First-principles data

AuSbSe [Cm]
functional: r2SCAN+rVV10
highest phonon frequency: 191 cm-1
mean phonon frequency: 113 cm-1
Debye temperature of the mean phonon frequency: 217 K
widest phonon gap: 12 cm-1
zero point energy: 21.0 meV/atom
isochoric specific heat at 298 K: 0.183 J/(g K)

Sr₂ZnP₂ [Ibam]
functional: r2SCAN+rVV10
rms displacement along one axis at 298 K (Sr): 0.101 Å
rms displacement along one axis at 298 K (Zn): 0.099 Å
rms displacement along one axis at 298 K (P): 0.094 Å

Ba₂CoUO₆ [Fm3̄m]
functional: r2SCAN+U
calculated band gap: 1.8 eV

Cu₂GaBSe₄ [I4̄]
functional: DFT (r2SCAN)
powder d: 44.2 pm/V
largest d with pump and harmonic polarised alike: 60.3 pm/V
Miller ratio: 0.086 pm/V

AlIrF6 [R-3]
functional: DFT (r2SCAN)
electron Frohlich coupling: 4.69
electron polaron binding: 396 meV
mean longitudinal polar phonon: 79 meV

CaZnGeO4 [Cmcm]
functional: DFT (r2SCAN)
mean phonon frequency (Ca): 238 cm-1
mean phonon frequency (Zn): 175 cm-1
mean phonon frequency (Ge): 294 cm-1
mean phonon frequency (O): 451 cm-1

SrCaAl4O8 [Imm2], at 600 K
functional: DFT (r2SCAN)
frequency below which heat is carried in 100 nm grains (50%): 141 cm-1
frequency below which heat is carried in 100 nm grains (90%): 706 cm-1

SnGeTe₂ [Pm], electrons as charge carriers
functional: HSE06+SOC
Seebeck coefficient at 300 K (doping 1e+19 per cm³): -108 μV/K
Seebeck coefficient at 300 K (doping 1e+20 per cm³): -69 μV/K